With r2SCAN, we obtain for rhombohedral InIr4Sc3 (R-3m, rhombohedral) a shortest Sc–Ir bond length of 2.73 Å and a shortest Ir–In bond length of 2.80 Å.